Computed values

| Compound | Symmetry | System | Theory | Result |
|---|---|---|---|---|
| GaInZnO₄ | #160 | Ge-for-In substitution, ordered model, charge +1 | r2SCAN | germanium–oxygen distance for the 3 closest oxygen neighbors 1.95 angstrom; force constant k of the Ge–O stretch (3 nearest O atoms) 4.0 eV/Å²; interatomic distance r between Ge and its 4th–6th closest O atoms 1.97 angstrom; k_stretch(Ge–O) for the 4th–6th nearest O 3.1 eV/Å² |
| wurtzite ZnO | P63mc | Ge on Zn's site, charge +2 | PBEsol | germanium–oxygen distance for the 4 closest oxygen neighbors 1.82 angstrom; force constant k of the Ge–O stretch (4 nearest O atoms) 15.9 eV/Å² |
| argutite (GeO₂) | - | - | r2SCAN | germanium–oxygen distance for the 4 closest oxygen neighbors 1.89 angstrom; force constant k of the Ge–O stretch (4 nearest O atoms) 8.7 eV/Å²; interatomic distance r between Ge and its 5th–6th closest O atoms 1.91 angstrom; k_stretch(Ge–O) for the 5th–6th nearest O 6.1 eV/Å² |